DFT results

MACE-MPA-0+D3(BJ) (machine-learned potential) predicts that TiZrO4 (titanium zirconium oxide) (I41/a) has an energy relative to the R-3m structure of -150.3 meV/atom.
PET-OMat-S (machine-learned potential) gives Hf2ZrMoO8 (hafnium zirconium molybdenum oxide) (P2) a shear modulus (Hill average) of 40.61 GPa, a Young's modulus (Hill average) of 112.7 GPa, a Poisson's ratio (Hill average) of 0.387, a longitudinal speed of sound in a polycrystal of 5.782 km/s, a transverse speed of sound in a polycrystal of 2.482 km/s and an elastic Debye temperature of 345.6 K.
SevenNet-0 (machine-learned potential) gives Sr2ZrRuO6 (strontium zirconium ruthenium oxide) (P4/mmm) (remark: not the ground state) a volume of 14 Å³ per atom.
r²SCAN gives chalcopyrite copper gallium diselenide (I-42d) (under an applied pressure of 3 GPa) (remark: without LO-TO splitting) a highest zone-center phonon frequency of 260 cm⁻¹. As measured, CuGaSe2 (chalcopyrite, I-42d) at ambient pressure has a highest zone-centre phonon of 273 cm⁻¹ (single crystal, E mode, Raman).
GGA-PBEsol gives MnS (R-3m) (+3% biaxial strain in the (10-10) plane) a calculated band gap of 0.4 eV.
PET-OMat-S (machine-learned potential) gives Ni6GaBi intermetallic (Pmm2) ((010) biaxial strain, ε = +1.5%) an energy relative to the unstrained cell of 2.888 meV/atom and a mean in-plane stress, positive in tension of 2.681 GPa.
PW91 gives CaYAl8 intermetallic (Cmmm) (ε = +2.4% along [010], all other strain components zero) a calculated band gap of 0.0 eV.
GW (G0W0@PBE) predicts that Y2TaNbO8 (yttrium tantalum niobium oxide) (P2) has a calculated smallest direct gap of 5.621 eV.
DFT-LDA predicts that SiSn (P3m1) has a density of states within about 0.2 eV of the Fermi level of 0.167 states/eV per atom.
HSE06@PBE gives a sheet of SnBiSbS4 (remark: doubtful) an electron affinity of 5.1 eV.
DFT-LDA gives GePbCSn (R3m) a lowest optical phonon at the zone centre (negative if imaginary) of 54.06 cm⁻¹.
vdW-DF-cx predicts that RbSr3AsSe2 (P4/mmm) has an elastic constant C33 of 102.4 GPa, an elastic constant C44 of 11.30 GPa, a Poisson's ratio (Hill average) of 0.274, a longitudinal speed of sound in a polycrystal of 3.899 km/s, a transverse speed of sound in a polycrystal of 2.176 km/s and an elastic Debye temperature of 218.6 K.
GGA-PBE predicts that TiNiAl2 intermetallic (I4/mmm) has a formation energy of -0.3 eV per atom.
DFT-LDA predicts that TaWN2 (P3m1) has a density of states within about 0.2 eV of the Fermi level of 0.757 states/eV per atom and a mean Fermi velocity of 2.724 10⁵ m/s.
SevenNet-l3i5 (machine-learned potential) gives InKH2O2 (Pm) (remark: doubtful: it relaxed to a cell whose proportions differ from the given one's by over 8%) a volume of 15 Å³ per atom.
PET-OMat-S (machine-learned potential) gives Pd2Au3In2Si3 (palladium gold indium silicide) (P2/m) a lowest optical phonon at the zone centre (negative if imaginary) of -40.79 cm⁻¹.